First-principles data

DFT (PBEsol) gives Ti5In6 (Immm) (remark: without LO-TO splitting) an ω_max(Γ) of 254 cm-1.

DFT (PBEsol) predicts that the Al_Co defect in CoAuSn₆ (R3̄) (1 in 4) has a density of states within about 0.4 eV of the Fermi energy of 0.460 states/eV per atom.